compound; system; theory; remark; result
bare Si(100), with buckled dimers (p(2×2)); etch step F2(g) → 2 F (each on 1 Si) (F2 breaking its F-F bond), 1.18 nm² cell; r²SCAN+rVV10; -; outward dipole moment of the cell with the products adsorbed, relative to the unreacted surface -0.15 e Å
amorphous SiO2 with 4.1 F per nm²; etch step (*O)2SiF2 + CF2(g) → (*O)SiF2-CF2-*O (CF2 inserting into the Si-O back bond), at a site with one Si that starts bonded to F at 1.56, F at 1.58, O at 1.60 and O at 1.61 Å, whose 1.61 Å bond breaks, 1.45 nm² cell; r²SCAN+rVV10; "one patch of a glass that a learned potential made; one site of one small amorphous model; the surface is metastable, as it has a lower form"; "dipole change Δμ per cell along the outward surface normal (TS minus starting surface) 0.06 e Å; outward dipole moment of the cell with the products adsorbed, relative to the unreacted surface -0.09 e Å"